{"formula": "amorphous Zn2SiO4", "case": "reaction Zn-O + HF → Zn-F + H-O of one molecule with one Zn-O bond, at one 1.95 Å bond picked as typical, with the attacked Zn bonded to 4 O, and the leaving O to 1 Si and 2 Zn at angles of 109° and 135° to the bond", "xc": "r2SCAN+rVV10", "remark": "a learned potential made the glass; other bonds change too; rough, as the saddle's unstable mode wasn't resolved; the attacked bond doesn't fully break; a higher saddle may lie on the way", "zero-point correction to the transition-state energy (relative to the free gas and the empty glass) [eV]": 0.09}
{"formula": "cubic gallium arsenide", "case": "substitutional Na impurity at the Ga site, charge -1, spin 1/2, about C3v symmetry, nucleus: Ga with 4 As at 2.44 to 2.45 Å, 5.84 Å from the atom with the most spin, mean of 3 alike", "xc": "HSE06", "remark": "the isotropic part lacks core polarization", "principal ⁶⁹Ga hyperfine value (smallest in size) [MHz]": 8.16, "principal ⁶⁹Ga hyperfine value (middle in size) [MHz]": 8.77, "principal ⁶⁹Ga hyperfine value (largest in size) [MHz]": 22.1}
{"formula": "RuTi", "sg": "Pm-3m", "case": "N migration by the interstitial mechanism, at the highest saddle for diffusion in three dimensions, N next to 2 Ti and 4 Ru", "xc": "r²SCAN", "Bader charge of N [e]": -1.32, "Bader volume of N [Å³]": 8.6}
{"formula": "water attack on the SiN_x model cluster SiF3-NHSiH3 in the aqueous phase with rupture of the Si–N bond", "case": "no further explicit solvent waters, etchant at 1 M, associative pathway", "xc": "r2SCAN-D4/SMD//B3LYP-D4", "remark": "this method missed its lab check", "Gibbs energy of the reactant complex relative to the separated reactants (25 °C) [kJ/mol]": 13.0, "Gibbs energy of the first transition state relative to the separated reactants (Si-O forms and H transfer, 25 °C) [kJ/mol]": 93.0, "Gibbs energy of the intermediate relative to the separated reactants (adduct, 25 °C) [kJ/mol]": -28.0, "Gibbs energy of the second transition state relative to the separated reactants (Si-N breaks, 25 °C) [kJ/mol]": -11.1, "Gibbs energy of the product complex relative to the separated reactants (25 °C) [kJ/mol]": -26.1}
{"formula": "α-germanium", "case": "complex of O at an interstitial site and substitutional Si, at the measured lattice, charge 0, Cs symmetry, local vibrational mode: the 2nd highest of 4", "xc": "r²SCAN", "harmonic wavenumber [cm-1]": 497, "harmonic wavenumber (64-site cell, one k-point) [cm-1]": 492, "harmonic wavenumber (³⁰Si in place of ²⁸Si at the defect's Si) [cm-1]": 489, "harmonic wavenumber (¹⁸O in place of ¹⁶O at the defect's O) [cm-1]": 489}
{"formula": "rhombohedral LaAlO3", "sg": "R-3c", "case": "Cr on Al's site, in its lowest form at each charge", "xc": "r²SCAN", "remark": "rough, as the host's stress is far from linear; not checked against measurements", "relaxation volume (charge +2, Fermi level at the valence band top) [Å³]": 1.7, "relaxation volume (charge +2, Fermi level at the conduction band bottom) [Å³]": -0.2}
{"formula": "InP (indium phosphide)", "sg": "P63mc, no. 186", "case": "wurtzite phase, under uniaxial tensile stress in the [2-1-10] direction", "xc": "r²SCAN", "shortest In-P distance (among the unstrained crystal's neighbours, at the highest stress) [Å]": 2.55, "longest In-P distance (among the unstrained crystal's neighbours, at the highest stress) [Å]": 2.80}
{"formula": "SnO2 in non-crystalline form", "case": "one triplet O2 molecule, at one cell's bottleneck, in a ring of 5 Sn and 5 O atoms, centred 1.43 Å from the nearest atom of the undisturbed glass, closest contact O to O 2.15 Å", "xc": "r2SCAN+rVV10", "remark": "a learned potential made the glass; the search can miss sites where the gas takes an electron or reacts", "length of the hop over the barrier [Å]": 2.6, "largest net move of an atom of the glass in the hop over the barrier [Å]": 1.0, "barrier of that single hop from its shallower side (at coarser settings) [eV]": 0.03, "barrier of that single hop from its deeper side (at coarser settings) [eV]": 1.73}
{"formula": "monoclinic ZrO2", "sg": "P21/c", "case": "Nb on Zr's site next to interstitial H, charge +1, spin 1/2, about C1 symmetry, nucleus: O with 1 Nb at 2.15 Å and 3 Zr at 2.17 to 2.28 Å, 2.15 Å from the atom with the most spin", "xc": "HSE06", "principal ¹⁷O hyperfine value (smallest in size) [MHz]": 1.72, "principal ¹⁷O hyperfine value (middle in size) [MHz]": 2.83, "principal ¹⁷O hyperfine value (largest in size) [MHz]": -6.89, "core-polarization part of the isotropic ¹⁷O hyperfine coupling [MHz]": 0.81}
{"formula": "amorphous SiOₓ with x = 1.75 (modelled as Si40O70)", "case": "one N2 molecule, at one cell's lowest site, centred 3.39 Å from the nearest atom of the undisturbed glass, closest contact N to O 3.22 Å, at rest", "xc": "r2SCAN+rVV10", "remark": "the glass is a bond-switching model", "Bader charge of the molecule [e]": 0.00, "bond length in the molecule [Å]": 1.112, "largest displacement of an atom of the glass [Å]": 0.04, "strain energy of the glass [eV]": 0.00}
{"formula": "Q³ α-cristobalite SiO2(101) surface (4.9 SiOH nm⁻²)", "case": "band of the Si-O stretch of O bonded to Hf and Si (mixed with the bend of OH bonded to Hf and Si; one mode per cell) at the reacting site after the step O-HfCl3* + N2H4 → O-HfCl2(NHNH2)* + HCl (earlier: HfCl4 binds at O-H and loses Cl as HCl), 1.6 nm² supercell", "xc": "r2SCAN+rVV10", "remark": "not checked against measurements; the product may have lower forms", "infrared intensity (per cell, field normal to the surface) [km/mol]": 95}
{"formula": "diffusion of the O vacancy along the Σ3 (112)[1-10] symmetric tilt grain boundary in rock-salt MgO", "case": "charge state q = 0", "xc": "DD-PBE0", "remark": "the same calculation in r2SCAN missed its lab check; not relaxed in its magnetic state", "segregation energy from the same defect in bulk MgO (negative if bound) [eV]": -0.77}
{"formula": "bcc Mo(001)/Mo(001) interface with 6.7 × 10¹⁴ C atoms/cm² between the two sides", "case": "stack order bottom → top, close-packed rows ∥", "xc": "RPBE", "remark": "the same calculation in r2SCAN missed its lab check; an idealized interface", "work of separation (at the weakest cut) [J/m²]": 3.85}
{"formula": "reaction Al(CH3CH(CH2)CH3)3* → Al(CH3CH(CH2)CH3)2* + CH3CH(CH2)CH3* on Al-terminated RuAl(100) precovered with 1.9 Me-amd per nm²", "case": "1.61 nm² cell, Me-amd: N,N'-dimethylacetamidinate", "xc": "optB88-vdW//rev-vdW-DF2", "remark": "the same calculation in rev-vdW-DF2 missed its lab check on clean surfaces' barriers; the barrier may be far too high, as the path may not begin at the reactant's lowest pose; the saddle has no imaginary mode on a rigid slab", "activation barrier from the adsorbed reactant [eV]": 0.55}
{"formula": "gaseous Pt(CO)2(thf)", "case": "name: dicarbonyl(tetrahydrofuran)platinum", "xc": "ωB97M-V//ωB97X-D3(BJ)", "remark": "not checked against measurements", "vertical ionization energy [eV]": 8.38, "adiabatic ionization energy [eV]": 7.25, "vertical electron affinity [eV]": 0.18, "adiabatic electron affinity (the anion is in loosely held pieces) [eV]": 0.90, "anion vertical detachment energy (the anion is in loosely held pieces) [eV]": 1.21}
{"formula": "gas-phase ligand exchange between TiH3F and SiH4 to form TiH4 and SiH3F", "xc": "transition-state theory with Eckart tunneling on ωB97M-V//ωB97X-D3(BJ)", "remark": "not checked against measurements", "log10 of the reaction probability per collision (100 °C, high-pressure limit)": -17.1, "log10 of the reaction probability per collision (200 °C, high-pressure limit)": -14.0, "log10 of the reaction probability per collision (300 °C, high-pressure limit)": -12.0, "log10 of the reaction probability per collision (400 °C, high-pressure limit)": -10.6}